First-principles data

CaF4Mg (P4/mmm) was studied in DFT (PBE), where its density equals 3.182 g/cm³, its mean distance to the nearest neighbour equals 2.250 Å, its mean distance from Ca to its 8 nearest neighbours equals 2.334 Å and its mean distance from Mg to its 8 nearest neighbours equals 2.234 Å. CdHf (110) (P4/nmm) (d_slab = 6.4 Å) was studied in r2SCAN+D3(BJ), where its work function equals 3.80 eV. Au3In (100) (Pmmn) (d_slab = 7.1 Å) was studied in DFT (PBEsol), where its work function equals 4.88 eV. Within DFT-LDA, a neutral H interstitial in Ta2N (P-31m) (27-atom cell, Ta-rich) (remark: doubtful: it includes the strain energy of another functional's geometry) is found to have a formation energy of -0.29 eV. Within DFT (PBE), ordered Sn0.75Si0.25C (P-43m) is found to have a highest zone-centre vibration of the computed cell of 671.9 cm⁻¹, a Poisson's ratio (Hill average) of 0.217, a Vickers hardness (empirical estimate) of 15.04 GPa, a longitudinal speed of sound in a polycrystal of 6.724 km/s, a transverse speed of sound in a polycrystal of 4.042 km/s and an elastic Debye temperature of 543.1 K. Within DFT (PBE), the (10-10) surface of Re (P63/mmc) (9.6 Å film) is found to have a calculated band gap of 0.00 eV. Experiment gives bulk Re (phase not stated) a band gap of 0 eV (a metal, no gap). Within DFT (r2SCAN), MnP-type chromium monoarsenide (010) (d_slab = 3.6 Å) (remark: doubtful: it includes the strain energy of another functional's geometry) is found to have a surface energy of 0.72 J/m2. Within r2SCAN+D3(BJ), the point defect Ti_Ga (next to 4 Sb) in ordered In0.5Ga0.5As0.25Sb0.75 (P1) (on 1 of 8 sublattice sites) (remark: doubtful: it includes the strain energy of another functional's geometry) is found to have a substitution energy of 0.83 eV. Within DFT (PBE), a 2D form of 2H-tungsten telluride (thickness of 3 layers) is found to have a calculated band gap of 0.94 eV. Measurements on WTe2 (1T') find a band gap of 0.06 eV (monolayer, film, epitaxial, approximate, spin-orbit gap, STS and ARPES). Within DFT (PBE), a (110) surface slab of zinc(II) oxide (~10 Å thick, outermost Zn replaced by Cu) is found to have a net magnetic moment of 0.13 μB/atom. MgNi2P (100) (Pnma) (d_slab = 12.8 Å) was studied in DFT (r2SCAN) (remark: doubtful: it includes the strain energy of another functional's geometry), where its surface energy equals 1.54 J/m2. Within PBE+D3(BJ), the neutral point defect Pt_i in ordered PtS0.4Se1.6 (P-3m1) (45-atom supercell, elemental reference states) is found to have a formation energy of 1.75 eV. Within HSE06@PBE, a (110) surface slab of indium(III) arsenide (~13 Å thick, outermost As replaced by Sb) is found to have an electron affinity of 4.14 eV. cubic titanium monocarbide (001) (d_slab = 17.2 Å) was studied in PW91, where its calculated band gap equals 0.00 eV. Within PBE+D3(BJ), a 2D form of SSb2Te2 (R3m) (number of layers: 1) is found to have a formation energy of -0.08 eV/atom. Within DFT (PBEsol), the (100) face of stishovite (silicon dioxide) (d_slab = 10.5 Å) is found to have an ionization energy of 8.59 eV. Measurements on SiO2 (amorphous) find an ionisation energy of 9.4 eV.